| Compound | Symmetry | System | Method | Computed bandgap energy [eV] |
|---|---|---|---|---|
| monoclinic InGaAlP₃ | Cm | [010] axis strained uniaxially by +0.5% | PBE+D3(BJ) | 1.61 |